Computed values

compound, space group, theory, shear modulus [GPa], Young's modulus [GPa], Poisson's ratio σ, density [g/cm^3], hydrostatic bulk modulus [GPa], universal anisotropic index
C10H11CoNO8, "P2_1, monoclinic", r²SCAN+rVV10, 16.9, 42.9, 0.27, 2.06, 27.0, 2.0